According to GGA-PBEsol, Au2AgNa3C6 in C2/m, no. 12 has a direction-averaged hole mass mh (harmonic mean) of 0.828 m₀, a Hill shear modulus of 23.62 GPa, a Young's modulus E in the Hill approximation of 60.82 GPa, a highest zone-center phonon frequency of the computed cell of 1992 cm-1, an excess enthalpy over a mechanical mixture of P4/mmm NaAgC2 and P4/mmm NaAuC2 of -1.705 meV/atom and a VRH Poisson's ratio of 0.287.
At the DFT-LDA level, a Co dopant on an Al site in chalcopyrite silver aluminium telluride (on 1 of 8 sublattice sites) (remark: doubtful: the moment doesn't fit the electron count, so bands are partly filled on this k-mesh) shows a total magnetic moment per cell of 2.469 μ_B and a largest on-site spin moment of 1.853 μ_B.
According to GGA-PBEsol, an Al dopant on a Hg site in HgMnTe2 in R-3m, no. 166 (on 1 of 7 sublattice sites) has an a-axis lattice constant of 3.823 Å, a unit-cell parameter c of 23.85 Å, a mean distance between the dopant and its 6 nearest neighbours of 2.870 Å and a relative change in volume per atom of 1.889 %.
At the HSE level, PbSrSe2 in P4/mmm, no. 123 shows a formation enthalpy of -1.45 eV atom⁻¹.
At the GGA-PBEsol level, CrScO4 in I41/amd, no. 141 shows a N(E) within ~0.4 eV of EF of 0.406 states/eV per atom, a spin polarisation in the vicinity of the Fermi level of 89.14 %, a Hill shear modulus of 50.93 GPa, a Young's modulus E in the Hill approximation of 138.1 GPa, a C11 of 237.7 GPa and a C12 of 101.3 GPa.
According to HSE, a neutral Te vacancy (site 2 of 3) in Zn8S5Te3 in Cm (32-atom cell, from the pure elements) has a defect formation enthalpy ΔHf of 2.73 eV.
According to DFT-LDA, SrCaYAgSe4 in P2/m has a mean atomic volume of 24.5 Å³ per atom.
At the HSEsol level, the (001) surface of ZnGeO3 in Pnma (7.5 Å film) shows a valence band maximum below the vacuum level of 8.13 eV.
According to r2SCAN+SOC, Se substituting for As (site 3 of 3) in In8P4As3Sb in P3m1 (1 in 9) (remark: doubtful: it includes the strain energy of another functional's geometry) has an energy of substitution of 0.27 eV.
At the GGA-PBEsol level, Re substituting for Fe in Ba3RuFe2O9 in P-3m1 (1 in 4) shows an energy of substitution of -2.50 eV.
According to HSE, CeBr3 (cerium tribromide) in P63/m, no. 176 has a largest on-site spin moment of 0.982 μ_B.
At the GGA-PBEsol level, UAs2 (uranium diarsenide) in P4/nmm, no. 129 shows an a-axis lattice constant of 3.909 Å, a unit-cell parameter c of 7.918 Å, a crystallographic density Dx of 10.64 g/cm³, a mean nearest-neighbour (NN) spacing of 2.803 Å and a min. internuclear distance of 2.764 Å. Experiment gives it a = 3.962, c = 8.132 Å (Cu2Sb type).
At the RPA@r2SCAN level, SrCaRuH6 in F-43m shows an excess enthalpy over a mechanical mixture of Fm-3m Sr2RuH6 and Fm-3m Ca2RuH6 of 9.820 meV/atom.
According to SOGGA, NiAl4 in I4/mmm has a formation enthalpy of -0.26 eV atom⁻¹.
At the BEEF-vdW level, a (110) film of Ag3CuAl2 (about 9 Å thick (on the ordered crystal's own axes), with Ir for the outermost Ag) (remark: doubtful) shows a N(E) within ~0.2 eV of EF of 0.500 states/eV per atom.
At the HSE level, a Ti dopant on a Zr site (5-fold site) in Zr4N3 in P-1, no. 2 (on 1 of 16 sublattice sites) (remark: doubtful: it includes the strain energy of another functional's geometry) shows an energy of substitution of 0.40 eV.